Calculated properties

compound & theory & remark & reaction energy (each species adsorbed separately) [eV] \\
\hline
the reaction RuHF4* → RuF4* + H* on Ru(0001) & r2SCAN+rVV10//rev-vdW-DF2 & this method puts whole depositions too far uphill & -0.47 \\